Simulation summary

Within r2SCAN meta-GGA, CoSi2 (Fm-3m) (fluorite-type structure, in tension along [100], other stresses relaxed) (remark: run without spin, though a magnetic state lies lower at the highest stress) is found to have a stiffness of the softest long-wavelength acoustic wave (at 12.5% tensile strain) of 16.2 GPa.